formula & space group & case & theory & remark & migration volume ΔV$_m$ = ∂E$_m$/∂P [Å3] & lowest slope of migration energy vs. tensile biaxial strain in the (001) plane among hop orientations [meV/%] & highest slope of migration energy vs. tensile biaxial strain in the (001) plane among hop orientations [meV/%] & smallest signed change in migration barrier per unit tensile strain over all orientations, uniaxial stress along [110] [meV/%] & highest change in migration barrier per unit tensile strain over all orientations, uniaxial stress along [110] [meV/%] \\
\hline
CaF2 & Fm-3m & In migration by the interstitial mechanism, path: the lowest for long-range travel, charge +1 & HSE06 hybrid DFT & depends on the cell's size; a rival form or path lies close; not checked against measurements & 0.5 & -54 & 22 & -128 & 100 \\